A substitutional Co impurity at the Ge site (CoGe) in rutile GeO2 [#136] (charge -2, spin 3/2, about D2h symmetry, nucleus: Ge with 6 O at 1.81 to 1.93 Å, 3.43 Å from the atom with the most spin, mean of 4 alike) was studied in HSE06, where its germanium-73 quadrupole coupling constant (QCC) equals 34.1 MHz, its asymmetry of the EFG tensor equals 0.55, its net unpaired spin inside the atomic Voronoi polyhedron equals 0.002 electrons, its s-projected spin magnetization within the atom's PAW sphere equals 0.001 electrons and its p contribution to the site's PAW-sphere spin magnetisation equals 0.001 electrons.